PW91 run on Pd3Zn (space group #194) (remark: doubtful: it includes the strain energy of another functional's geometry) finished: E_form = -0.30 eV/atom
LDA run on TiNbMn4 (space group #186) finished: DOS within ~0.4 eV of E_F = 1.380 states/eV per atom
PBE run on (001)-oriented CoFe surface (space group #74), film 8.1 angstroms in thickness finished: surface energy γ = 2.25 J m-2
r²SCAN run on strontiofluorite (SrF2), (111)-oriented surface, film 16.6 angstroms in thickness finished: electron affinity = 0.85 eV
PBEsol run on α-LiFeO2-type LiInO2, Li-site Zn, 1 in every 8 substituted finished: energy of substitution = 2.47 eV
PBE run on 1T-HfSe2 (space group P-3m1), sheet, 4 layers finished: electron affinity = 5.05 eV
r²SCAN run on InAlAsSb (space group #156), Sb-site Te, 1 in every 9 substituted (remark: doubtful) finished: DOS within ~0.4 eV of E_F = 0.124 states/eV per atom
PBEsol run on AlNbO4 (space group Pbcn), (010) surface, 16.9 Å film finished: IP = 6.83 eV
PBEsol run on Zr5Al2C3 (space group #166), Al-site Sn, doped with 25% tin finished: DOS within ~0.4 eV of E_F = 0.325 states/eV per atom
PBE run on zinc-blende ZnSe (space group F-43m), (110) surface, 12.2 Å film finished: IP = 5.70 eV [experiment: ionisation energy 6.82 eV ((110) face, photothreshold)]
r2SCAN+D3(BJ) run on 4H-CdI2, ultrathin sheet, 3-layer stack finished: electron affinity = 3.85 eV
LAK run on B2 IrAl (space group Pm-3m), Zn substituting for Al, 1 in 16 finished: DOS within ~0.4 eV of E_F = 0.146 states/eV per atom
r²SCAN run on Na4ZnHg3As4 (space group #121) finished: NaZnAs–NaHgAs mixing energy (P4/nmm endmembers as reference) = 11.86 meV atom⁻¹
PBEsol run on LaPt2Si2 (space group #139), neutral Si interstitial, 25 atoms per supercell finished: largest displacement of a host atom = 0.476 angstrom
r²SCAN run on (0001)-oriented corundum-type In2O3 surface (space group #167), film 4.9 angstroms in thickness finished: IP = 5.68 eV [experiment: In2O3 (Ia-3): ionisation energy 8.15 eV]
rev-vdW-DF2 run on SnGePCl (space group Pmn21), sheet, 1 layer finished: E_form = -0.30 eV/atom
SCC-DFTB (tight binding) run on Ag (space group Fm-3m), neutral Ag interstitial, 27-atom cell finished: DOS within ~0.4 eV of E_F = 0.297 states/eV per atom
PBE run on Mg2SiGeO6 (space group #146) finished: directionally averaged hole effective mass (harmonic mean) = 2.190 mₑ, polycrystalline shear modulus in the Voigt-Reuss-Hill approximation = 104.9 GPa, E_VRH = 262.7 GPa, max. Γ phonon freq. (computed cell) = 712.1 1/cm, MgGeO3–MgSiO3 mixing energy (R-3 endmembers as reference) = 6.352 meV atom⁻¹, Poisson's ratio from the Hill-averaged bulk and shear moduli = 0.252
PBEsol run on GaAl3O6 (space group #146), neutral O-site vacancy (site 1 of 2), 40-site supercell, all Δμ = 0 relative to the elemental phases finished: formation enthalpy = 6.68 eV
PW91 run on Si2GeC (space group P1), neutral C vacancy (site 2 of 3), 36-atom cell finished: DOS within ~0.4 eV of E_F = 0.144 states/eV per atom
PBE run on Ge3N4 (space group #220), Ge-site Sb, 1 in every 12 substituted finished: energy of substitution = 3.02 eV
PBEsol run on (100)-oriented tetragonal Cu2CdGeSe4 surface, film 8.6 angstroms in thickness finished: average distance from each atom to its closest neighbor = 2.346 angstrom, geometric slab thickness excluding atomic radii = 8.725 angstrom, minimum atomic pair distance r_min = 2.236 angstrom
HSE06 run on PbCl2 (space group Fm-3m), (110) surface, 4.9 Å film finished: IP = 7.54 eV
SevenNet-0 (machine-learned potential) run on V2Fe2BiSb (space group #115) finished: cell volume per atom = 17.0 Å³/atom